With rev-vdW-DF2, we obtain for Ir(CH2CHCH2)3 adsorbed on Ir(211) with a precoverage of 7.7 NH nm⁻² (A = 1.82 nm²) a shortest bond from adsorbate Ir to surface Ir of 2.73 Å, a shortest bond from adsorbate C to surface Ir of 2.12 Å, a longest C-C bond length within the adsorbate of 1.49 Å and a longest Ir-C bond length within the adsorbate of 2.29 Å.